First-principles data

When the aqueous reaction SiHF(GeH3)2 + H2O → SiHF(OH)(GeH3) + GeH4 (undissociated molecules at 1 mol/L in pure water, no explicit solvent) is calculated with DLPNO-CCSD(T)/CBS//B3LYP-D4 plus ωB97M-V/SMD solvation (remark: checked against only a few measurements), the ΔG_rxn at 25 °C is -92.5 kJ mol⁻¹.